At the PBE0 level, ilmenite-type LiTaO3 (R-3) shows a net spin moment of 0.00 Bohr magnetons per atom. At the Boltzmann transport at a constant relaxation time (r2SCAN's bands fitted to HSE06's, with spin-orbit coupling) level, MoSe₂ (P6̄m2, No. 187) (temperature: 300, bands: hse06, doping: 19) shows a S (p = 10¹⁹ cm⁻³, T = 300 K, constant τ) of 327 μV/K, a hole inertial (conductivity) effective mass at 300 K for p = 10¹⁹ cm⁻³ of 0.84 m_0, a p-type complexity factor Nv*K* at 300 K and p = 10¹⁹ cm⁻³ of 1.8, a (S²σ)_max for hole doping (CRTA, τ = 10 fs, T = 300 K) of 9.3 μW/(cm K²), a peak thermoelectric power factor (PF) for holes along the most favourable axis at 300 K with a constant relaxation time of 10 fs of 11.1 μW/(cm K²) and a p-type PF_best/PF_worst at 300 K and the optimal doping for the best axis of 1.9. According to DFT (r2SCAN), Er4YAl15 (R-3m) has a highest Γ-point phonon frequency without LO–TO splitting of 311 1/cm, a minimum optical vibrational frequency of 88 1/cm and an rms vibrational wavenumber of 223 1/cm. At the r2SCAN+U, averaged at 300 K level, Tl₂NiMnO₆ (R3, No. 146) shows an average hole effective mass of 1.57 m_0. According to DFT (r2SCAN), Pb₂MgWO₆ (Pmn2₁, No. 31) has a net spin moment of 0.00 Bohr magnetons per atom. At the r2SCAN, from the optical spectrum level, Li2RhSi (F-43m) shows a plasma frequency of the Drude term of 7.23 eV. According to G0W0 with spin-orbit coupling, Na₂HgO₂ (I4/mmm, No. 139) has a theoretical band-gap energy of 3.41 eV. According to r2SCAN+rVV10, K2SnAs2 (Ibam) has a lowest Γ-point optical vibrational wavenumber of 52 1/cm and a highest Γ-point phonon frequency including LO–TO splitting of 238 1/cm. According to DFT (r2SCAN), filled skutterudite BaIr₄As₁₂ has a D_calc of 9.28 g cm⁻³, an E_hull (compound itself excluded from the hull) of 71 meV per atom, a cohesive energy Ec of 4.36 eV/atom and a DOS at the Fermi level of 0.55 per eV per atom. According to r2SCAN+rVV10, BaSc₂Te₄ (Pnma, No. 62) has a formation energy from the elements of -1.66 eV/atom. At the rev-vdW-DF2 level, ThTe₄ (P4/mcc, No. 124) shows a net spin moment of 0.00 Bohr magnetons per atom. At the DFT (r2SCAN) level, KSn₂Br₅ (I4/mcm, No. 140) shows a formation energy from the elements of -1.14 eV/atom.